Simulation summary

| Crystal | Space group | Case | Theory | Remark | Migration barrier at +2% biaxial strain in the (001) plane [eV] |
|---|---|---|---|---|---|
| rutile GeO2 | P42/mnm | Ti migration by the interstitial mechanism, path: the lowest for long-range travel along one line, charge +2 | r²SCAN | a rival form or path lies close; a doubtful electronic state; it may have changed its form; not checked against measurements | 1.596 |